Computed values

Compound, Case, Method, Remark, Result
O-vacancy–2H complex near the interface of an Al₂O₃ overlayer on GaN(0001), "0.8 Å into the amorphous Al2O3 from interface 1, the Ga face, (0001), of GaN against Al2O3", HSE, one site in one model; a lower structure may be missing; not checked against measurements, binding energy (positive if bound) relative to 2 free H atoms (charge +2 before and after) 5.09 eV; binding energy (positive if bound) relative to 2 free H atoms (Fermi level at mid-gap of GaN) 5.09 eV
"missing O atom with 2 H atoms added, near the boundary of monoclinic HfO₂(001) on amorphous SiO₂", 6.2 Å into the amorphous SiO2 from interface 1, r²SCAN, one site in one model; includes a wider rearrangement of the stack; its depth differs with its charge; not checked against measurements, binding energy (positive if bound) relative to 2 free H atoms (charge +2 before and after) 5.09 eV